Computed values

the study of adsorption in HSE06 (starting from r²SCAN's structures) predicts that the (010) face of M-NbYO$_{4}$ has an E$_{ads}$ of OH (HSE06) of 2.26 eV.
the study of adsorption in HSE06 (starting from r²SCAN's structures) gives the (10-14) surface of BaPb(BO3)2 in R-3 an E$_{ads}$ of OH (HSE06) of 1.78 eV.
the study of adsorption in HSE06 (starting from r²SCAN's structures) gives the (100) face of orthorhombic Mo$_{3}$In$_{2}$O$_{12}$ an E$_{ads}$ of OH (HSE06) of 2.40 eV.
the study of adsorption in HSE06 (starting from r²SCAN's structures) predicts that the (001) surface of Zn2SnO4 in P4122 (slab: large) has an E$_{ads}$ of OH (HSE06) of 1.74 eV.
the study of adsorption in HSE06 (starting from r²SCAN's structures) gives the (010) face of double perovskite MnSr$_{2}$TeO$_{6}$ in P2$_{1}$/c, monoclinic an E$_{ads}$ of OH (HSE06) of -0.36 eV.
the study of adsorption in HSE06 (starting from r²SCAN's structures) predicts that the (010) face of wolframite-type NbScO$_{4}$ has an E$_{ads}$ of OH (HSE06) of 2.17 eV.
the study of adsorption in HSE06 (starting from r²SCAN's structures) gives the (001) face of triclinic W$_{2}$Li$_{2}$O$_{7}$ in P$\bar{1}$, triclinic an E$_{ads}$ of OH (HSE06) of 2.57 eV.
the study of adsorption in HSE06 (starting from r²SCAN's structures) gives the (11$\bar{2}$0) face of trigonal Al$_{2}$NbTi$_{3}$ in P$\bar{3}$m1, trigonal an E$_{ads}$ of OH (HSE06) of -2.61 eV, an E$_{ad}$ of Cl using HSE06 of -2.85 eV and a HSE06-calculated ΔE_Cl* − ΔE_OH* of -0.24 eV.